Simulation summary

Crystal, Case, Theory, Remark, Result
α-cristobalite SiO2(101) with 4.9 single silanols per nm², "reaction O-Sn(NMe2)3* + O3 → O-Sn(NMe2)2(NMeCH2-OOOH)* (oxidant's insertion; following O-H* + Sn(NMe2)4 → O-Sn(NMe2)3* + HNMe2; the grafted Sn is bonded to one O of the surface), 1.63 nm² cell", RPBE//r2SCAN+rVV10, not checked against measurements; a higher saddle may lie on the way; a lower path may exist; one determinant describes ozone poorly, apparent barrier referenced to separated reactants -0.01 eV; reverse reaction barrier measured from an intermediate 1.57 eV
clean W(110) surface, "reaction Hf(OtBu)4 → Hf(OtBu)3* + OtBu* (Hf(OtBu)4 = tetrakis(tert-butoxo)hafnium) at a full inhibitor layer of butanal (bound by butanal → C4H7O* + ½ H2; 4.0 per nm²), surface cell area 1.48 nm²", optB88-vdW//r2SCAN+rVV10, "not checked against measurements; from a constrained structure, not a true saddle", "transition-state energy referenced to the reactants at infinite separation 4.35 eV; ETS − EIS, with the adsorbed state as initial state (IS) 5.39 eV; transition-state energy difference between the inhibited and uninhibited surfaces (inhibited − uninhibited, each at its best site) 6.77 eV"
clean Ru(0001) surface, "reaction RuCpEt(CO)2 → Ru(C5H5)Et(CO)* + CO* (RuCpEt(CO)2 = dicarbonyl(cyclopentadienyl)(ethyl)ruthenium) at a full inhibitor layer of (dimethylamino)trimethylsilane (bound by SiMe3(NMe2) → SiC5H14N* + ½ H2; 1.9 per nm²), less one molecule per cell,, surface cell area 1.57 nm²", optB88-vdW//r2SCAN+rVV10, not checked against measurements, "transition-state energy referenced to the reactants at infinite separation -2.34 eV; ETS − EIS, with the adsorbed state as initial state (IS) 0.48 eV; transition-state energy difference between the inhibited and uninhibited surfaces (inhibited − uninhibited, each at its best site) 0.22 eV; energy change of reaction from isolated reactants to adsorbed products -2.89 eV"